Sr3UO6 (tristrontium uranate) (P21/c) was studied in r2SCAN meta-GGA, where its stiffness matrix element C46 equals -5.3 GPa.